* electron-attachment-induced cleavage of vapor-phase VH4 into neutral VH3 and the atomic hydrogen anion: r²SCAN-D4//ωB97X-D3(BJ) (remark: not checked against measurements) thermodynamic energy threshold E_thr at 0 K 1.12 eV
* stack of pseudomorphic Si0.5Ge0.5 on Si(001), at interface 1: r2SCAN (remark: the same calculation in HSE06 missed its lab check) valence band offset (VBM of Si0.5Ge0.5 less that of Si) 0.48 eV
* α-cristobalite SiO2(101) with single silanols (one OH per surface Si) at 4.9 per nm², reaction O-Hf(NEt2)3* + H → O-Hf(NEt2)2(NEtCHMe)* + H2 (hydrogen abstraction by a radical; following O-H* + Hf(NEt2)4 → O-Hf(NEt2)3* + HNEt2; the grafted Hf is bonded to one O and one OH of the surface), 1.63 nm² simulation cell: HSE06-D3(BJ)//r²SCAN+rVV10 (remark: not checked against measurements; no saddle was found) overall activation energy, largest rise from any state to a later one, with desorption included 0.06 eV
* bare (101) surface of anatase TiO2, ordered monolayer of the alcohol C8H18O (R-OH → RO* + H*, R = octyl, H* on a surface anion), molecular coverage 5.17 nm⁻², 2 per periodic cell: BEEF-vdW on rev-vdW-DF2 geometries (remark: not checked against measurements; protons moved, so the layer isn't quite the equation's product) monolayer formation energy per molecule from the uncoated substrate and the vapor (negative values favorable) -1.10 eV
* diamond (carbon), substitutional Pt (Pt_C), charge state +2: PBEsol (remark: from a small supercell, whose images affect the defect strongly) isotropic on-site force constant of Pt 46.6 eV/Å²
* amorphous Ga2O3, Ga atom (with a share of the trapped electrons; neighbours O at 1.84, 1.89 and 1.94 Å; nearest metal Ga at 2.46 Å; 1.8 Å from the defect) at an O vacancy holding one H (charge -1; as H on metal; the missing O was bonded to 3 Ga; nearest metals Ga at 1.3 Å, Ga at 1.8 Å, Ga at 2.5 Å, Ga at 3.0 Å and Ga at 3.1 Å): r²SCAN ΔSCF (remark: not checked against measurements; a learned potential made the glass; metals trap two of the electrons, and in HSE06 such forms are almost never as stable as charge +1; without the cell's charged background, about 0.2 eV higher per unit of positive charge) Ga 2p XPS binding energy shift vs. the mean over Ga atoms in the defect-free film -0.41 eV
* bare (111)-oriented silver surface, ordered monolayer of the thiol C12H10S (R-SH → RS* + ½ H2, R = biphenyl-4-yl), molecular coverage 4.63 nm⁻², 2 per periodic cell: rev-vdW-DF2 (remark: this kind of calculation missed its lab check; without the metal adatoms that real thiolates bind) adlayer thickness from the outermost atom of the uncoated surface to that of the adsorbates, disregarding hydrogen 9.9 angstrom
* bcc W(110) with an ordered adlayer of one H atom per primitive surface cell, primitive surface cell: PBEsol + Boltzmann transport (remark: the same calculation in r2SCAN missed its lab check; the layer's order was imposed; the layer has no moiré or disorder to scatter from) surface diffuseness 1 − p (0 = fully specular) 0.073, resistivity size-effect coefficient per surface, Δρ × t, thick-film limit, average over current directions 0.98 μΩ cm nm, thickness-normalized surface resistivity contribution, Δρ·t per surface, thick film, [001] current direction 0.56 μΩ cm nm, thickness-normalized surface resistivity contribution, Δρ·t per surface, thick film, [1-10] current direction 1.39 μΩ cm nm
* InGaZnO4 (amorphous, 6.9 surface OH per nm²), Zr atom (bonded to 4 N, and to O of the surface) of intact adsorbed Zr(NMe2)4, adsorbate coverage of 0.86 per nm²: r²SCAN+rVV10 (remark: one small patch, and a learned potential made the glass; the surface is metastable, as it has a lower form; at best metastable, as a reacted form is lower) Zr-N bond length (min) 2.04 angstrom, Zr-N bond length (max) 2.27 angstrom, Zr(adsorbate)-O(surface) bond distance 2.20 angstrom, z − z(top heavy atom of the adsorbate-free surface) 1.1 angstrom
* a-SiC:H (42 at.% H, Si40C44H60), reaction Si-C + H2 → Si-H + H-C of one molecule with one Si-C bond, at one 1.94 Å bond picked for a low transition state, with the attacked Si bonded to 3 C and 1 Si, and the leaving C to 1 H and 3 Si at angles of 105°, 111° and 112° to the bond: rev-vdW-DF2 on r²SCAN+rVV10 geometries (remark: not checked against measurements; the glass is a bond-switching model) energy of the unreacted molecule adjacent to the bond vs. the isolated molecule and guest-free glass 0.79 eV
* Ru (0001), bare, reaction HfCp(NMe2)3 → C11H22HfN3* + H* (by C-H scission; HfCp(NMe2)3 = (cyclopentadienyl)tris(dimethylamido)hafnium) at a full inhibitor layer of aniline (bound by aniline → C6H6N* + ½ H2; 1.9 per nm²), 1.57 nm² periodic slab model: r²SCAN+rVV10 atoms-in-molecules (AIM) charge of the reacting Ru atom at the transition state 0.06 e, atoms-in-molecules (AIM) charge of the reacting C atom at the transition state -0.27 e, atoms-in-molecules (AIM) charge of the reacting H atom at the transition state -0.02 e
* the aqueous cleavage of the Ti-O bond of Ti(OH)3-OTi(OH)3 (a cluster model of TiO2) by two HF, 3 further explicit waters, etchant at 1 mol/L, its parts already together, a path on which the metal first binds the new group: B3LYP-D4/C-PCM (remark: this method missed its lab check; the metal has fewer neighbors than in many solids, so may react far more easily than its film; the metal may hold too few waters; ωB97M-V's barriers on metals are below measured ones; forms with a further bridge, which can be much lower, were left out) ΔG at 25 °C from the lower to the upper of the two points defining the ωB97M-V barrier 34.1 kJ/mol
* HfO2:Gd,F (Pbcn, Gd cation fraction 3.12%, F anion fraction 1.56%), stress-free, Hf31GdO63F SQS supercell, one configuration: r²SCAN+rVV10 crystal volume per cation-sublattice site 36.65 Å3
* ABC-type thermal ALD of Rh on Rh(111) (A = CpRh(η4-butadiene), B = O2, C = H2), doses: 10 Pa for 2 s then 100 Pa for 10 s then 100 Pa for 10 s, with 5 s purges: a mean-field microkinetic model on optB88-vdW//rev-vdW-DF2 (worse than guessing on published processes) (remark: this model missed its lab check; the precursor already loosens a ligand as it lands; the model has no sink for the precursor's carbon, so any that stays limits growth) lower limit of the ALD temperature window (scanned from 50 to 400 °C) 150 °C
* OH-terminated m-HfO2(-111) (terminal OH: 2.3 nm⁻², bridging OH: 2.3 nm⁻²), surface O atom (bonded to 2 H and Hf; donating an H bond to O; 0.1 Å above the adsorbate-free surface's top heavy atom) beside intact adsorbed HfBr4, adsorbate coverage of 0.76 per nm²: r²SCAN ΔSCF on r²SCAN+rVV10 geometries (remark: its lab check passed, but had no case like this; at best metastable, as a reacted form is lower; a bond of the surface opens) O 1s XPS binding energy referred to the vacuum level of the surface before adsorption and calibrated to a single measured peak 538.84 eV, ΔE_B(O 1s) relative to the substrate line 3.64 eV, initial-state contribution to the O 1s core-level shift relative to the substrate peak 1.78 eV, final-state contribution to the O 1s core-level shift relative to the substrate peak 1.86 eV
* gaseous Ta(O)H2, name: dihydridooxotantalum: PBE0-D3(BJ)//ωB97X-D3(BJ) (remark: not checked against measurements; a ground state's spin is unsure) adiabatic electron affinity 1.23 eV, vertical detachment energy of the anion 1.49 eV